Formula; Space group; System; Theory; Remark; Lowest stable charge state [e]
ordered Hf0.5Zr0.5O2; P21, #4; rhodium atom occupying a hafnium lattice site, ordered phase of the alloy; r2SCAN with HSE06 band edges; -; -5
PbZrO3; Pbam; B on Zr's site; r2SCAN with HSE06 band edges; "a charge may not be stable; a further charge may be stable; this method missed its lab check"; -5
InAl3As4; P-43m; Ta on Al's site, an ordered alloy; DFT-HSE06; a charge may not be stable; -1
monoclinic diarsenic triselenide; P21/c, #14; interstitial nickel atom; DFT-HSE06; "a lower state may be missing; a charge may not be stable; a further charge may be stable; this method missed its lab check"; -2
rutile MgF2; P42/mnm; Ir on Mg's site; DD-RSH-CAM; a further charge may be stable; -4
tungstia (WO3); P21/c, #14; cadmium atom occupying a tungsten lattice site; r2SCAN with HSE06 band edges; -; -4
ordered Ga0.75Al0.25P; P-43m, #215; palladium atom occupying a gallium lattice site, ordered phase of the alloy; DFT-HSE06; a charge may not be stable; -3
InAl3P4; P-43m; Sn on P's site, an ordered alloy; DD-RSH-CAM; this method missed its lab check; -1
cristobalite-like germanium(IV) selenide; I-42d, #122; interstitial nickel atom; r2SCAN+rVV10 with HSE06 band edges; "a lower state may be missing; a further charge may be stable"; -1
wurtzite beryllium monoxide; P63mc, #186; interstitial chromium atom; DD-RSH-CAM; "a lower state may be missing; a further charge may be stable; this method missed its lab check"; -4
GaAlSb2; P-4m2; Rh on Al's site, an ordered alloy; DFT-HSE06; a charge may not be stable; -2
sinoite (disilicon dinitride oxide); -; boron atom occupying an oxygen lattice site; r2SCAN with HSE06 band edges; a further charge may be stable; -3